Calculated properties

a single Pd adatom on bare β-Si3N4(0001)
functional: r²SCAN+rVV10
remark: the surface is metastable, as it has a lower form
distance to the nearest N atom (at its lowest site): 2.19 Å
height above the clean surface's outermost atom (at its lowest site): 0.21 Å
Bader charge (at its lowest site): 0.11 e
magnitude of its Hirshfeld spin moment (at its lowest site): 0.00 μB

isolated Ga adatom on clean, distorted cubic TaN(100)
functional: rev-vdW-DF2
remark: a soft, vacancy-free slab, unlike the real crystal
distance to the nearest N atom (at the easiest hop's saddle): 2.62 Å
height above the clean surface's outermost atom (at the easiest hop's saddle): 1.74 Å
Bader charge (at the easiest hop's saddle): 0.08 e
magnitude of its Hirshfeld spin moment (at the easiest hop's saddle): 0.00 μB